HSE predicts that Cl substituting for Se (site 3 of 3) in Li2Ta2Se3S in P3m1 (1 in 12) has a substitution energy of 1.76 eV.